DFT results

According to DFT (PBEsol), CsCl-type TaW (remark: doubtful: it includes the strain energy of another functional's geometry) has a mixing enthalpy (reference states: Ta and W, both in space group Im-3m) of -98.65 meV atom⁻¹.